Computed values

ScZrIr2 [P4/mmm, #123]
functional: HSE03
volume per atom: 17.1 Å³/atom

SnS [I4/m], (100) surface, 16.6 Å film
functional: WC
remark: doubtful: it includes the strain energy of another functional's geometry
surface energy γ: 0.09 J m⁻²

Mg4La2PtAg [Amm2, #38]
functional: r2SCAN+D3(BJ)
formation energy: -0.48 eV per atom

Zr3AlC2 MAX phase [P63/mmc, #194], O dopant on a C site, substitution level 1/12
functional: DFT (r2SCAN)
substitutional energy: -3.59 eV